La4N3F (Cmmm, No. 65); r²SCAN; permittivity at 633 nm (ε1): 0.67; permittivity at 633 nm (ε2): 1.5
SrAgGa2Al (I-4m2, No. 119); r²SCAN; permittivity at 633 nm (ε1): 6.6; permittivity at 633 nm (ε2): 18
Hf4CNS2 (P-3m1, No. 164); r²SCAN; permittivity at 633 nm (ε1): -2.5; permittivity at 633 nm (ε2): 17
Ba2Au3GaSn4 (P-4m2, No. 115); r²SCAN; permittivity at 633 nm (ε1): -1.4; permittivity at 633 nm (ε2): 17